{"formula": "LaLuO3 crystallized in a perovskite lattice", "case": "(001) epitaxial film at a biaxial misfit strain of +2%, P21/m phase", "xc": "r²SCAN+rVV10", "remark": "not checked against measurements", "Lu effective coordination number": 6, "maximum Lu displacement from the ideal position [Å]": 0.00, "maximum O displacement from the ideal position [Å]": 0.73}
{"formula": "cation-codoped polar orthorhombic Hf0.5Zr0.5O2 containing Lu (12.5% of cation sites) and Nb (12.5% of cation sites)", "case": "zero external stress, random alloy modelled by one Hf12Zr12Lu4Nb4O64 SQS", "xc": "r²SCAN+rVV10", "effective coordination number of lutetium": 6.7, "mean bond length of lutetium atoms [Å]": 2.224, "effective coordination number of hafnium": 6.7, "mean bond length of hafnium atoms [Å]": 2.132, "effective coordination number of zirconium": 6.7, "mean bond length of zirconium atoms [Å]": 2.143}
{"formula": "Pbcn-phase HfO2 with Lu and Ta substituting 3.12% and 3.12% of the cations, respectively", "case": "zero external stress, random alloy modelled by one Hf30LuTaO64 SQS", "xc": "r²SCAN+rVV10", "effective coordination number of lutetium": 5.9, "mean bond length of lutetium atoms [Å]": 2.185, "effective coordination number of hafnium": 5.8, "mean bond length of hafnium atoms [Å]": 2.080, "effective coordination number of tantalum": 5.8, "mean bond length of tantalum atoms [Å]": 1.989}
{"formula": "Lu/Ta co-doped tetragonal Hf0.5Zr0.5O2 (P42/nmc) with 3.12% Lu and 3.12% Ta on the cation sites", "case": "zero external stress, random alloy modelled by one Hf15Zr15LuTaO64 SQS", "xc": "r²SCAN+rVV10", "effective coordination number of lutetium": 7.5, "mean bond length of lutetium atoms [Å]": 2.263, "effective coordination number of hafnium": 6.6, "mean bond length of hafnium atoms [Å]": 2.140, "effective coordination number of zirconium": 6.7, "mean bond length of zirconium atoms [Å]": 2.152}
{"formula": "tetragonal (P42/nmc) Hf0.5Zr0.5O2 with Lu on 6.25% of the cation sites and compensating vacancies on 1.56% of the O sites", "case": "clamped to the polar phase's (111) plane at -2% biaxial strain, in its own lowest orientation, one quasi-random Hf15Zr15Lu2O63 cell", "xc": "r²SCAN+rVV10", "remark": "the tetragonal cell is distorted, and is tetragonal only on average", "effective coordination number of lutetium": 7.5, "mean bond length of lutetium atoms [Å]": 2.277, "effective coordination number of hafnium": 6.6, "mean bond length of hafnium atoms [Å]": 2.125, "effective coordination number of zirconium": 6.7, "mean bond length of zirconium atoms [Å]": 2.153}
{"formula": "polar orthorhombic (Pca21) ZrO2 with Lu on 6.25% of the cation sites and compensating vacancies on 1.56% of the O sites", "case": "(111) film at 0% biaxial strain, one quasi-random Zr30Lu2O63 cell", "xc": "r²SCAN+rVV10", "effective coordination number of lutetium": 6.3, "mean bond length of lutetium atoms [Å]": 2.219, "effective coordination number of zirconium": 6.7, "mean bond length of zirconium atoms [Å]": 2.144, "effective coordination number of oxygen": 3.4, "mean bond length of oxygen atoms [Å]": 2.146}
{"formula": "Lu/Nb co-doped tetragonal HfO2 (P42/nmc) with 12.5% Lu and 12.5% Nb on the cation sites", "case": "zero external stress, random alloy modelled by one Hf24Lu4Nb4O64 SQS", "xc": "r²SCAN+rVV10", "effective coordination number of lutetium": 7.7, "mean bond length of lutetium atoms [Å]": 2.278, "effective coordination number of hafnium": 6.7, "mean bond length of hafnium atoms [Å]": 2.139, "effective coordination number of niobium": 4.3, "mean bond length of niobium atoms [Å]": 1.918}
{"formula": "tetragonal (P42/nmc) ZrO2 with Lu on 12.5% of the cation sites and Ta on 12.5% of the cation sites", "case": "stress-free, one quasi-random Zr24Lu4Ta4O64 cell", "xc": "r²SCAN+rVV10", "effective coordination number of lutetium": 7.6, "mean bond length of lutetium atoms [Å]": 2.278, "effective coordination number of zirconium": 6.8, "mean bond length of zirconium atoms [Å]": 2.156, "effective coordination number of tantalum": 4.8, "mean bond length of tantalum atoms [Å]": 1.947}
{"formula": "cation-codoped polar orthorhombic HfO2 containing Lu (6.25% of cation sites) and Nb (6.25% of cation sites)", "case": "zero external stress, random alloy modelled by one Hf28Lu2Nb2O64 SQS", "xc": "r²SCAN+rVV10", "effective coordination number of lutetium": 6.8, "mean bond length of lutetium atoms [Å]": 2.224, "effective coordination number of hafnium": 6.8, "mean bond length of hafnium atoms [Å]": 2.131, "effective coordination number of niobium": 6.5, "mean bond length of niobium atoms [Å]": 2.045}
{"formula": "tetragonal (P42/nmc) HfO2 with Lu on 6.25% of the cation sites and compensating vacancies on 1.56% of the O sites", "case": "stress-free, one quasi-random Hf30Lu2O63 cell", "xc": "r²SCAN+rVV10", "effective coordination number of lutetium": 7.6, "mean bond length of lutetium atoms [Å]": 2.281, "effective coordination number of hafnium": 6.7, "mean bond length of hafnium atoms [Å]": 2.142, "effective coordination number of oxygen": 3.4, "mean bond length of oxygen atoms [Å]": 2.149}
{"formula": "P42/nmc-phase Hf0.5Zr0.5O2 whose cation sites are 12.5% Lu and whose O sites are 3.12% vacant, the vacancies compensating the dopant", "case": "zero external stress, random alloy modelled by one Hf14Zr14Lu4O62 SQS", "xc": "r²SCAN+rVV10", "effective coordination number of lutetium": 7.4, "mean bond length of lutetium atoms [Å]": 2.279, "effective coordination number of hafnium": 6.7, "mean bond length of hafnium atoms [Å]": 2.138, "effective coordination number of zirconium": 6.9, "mean bond length of zirconium atoms [Å]": 2.160}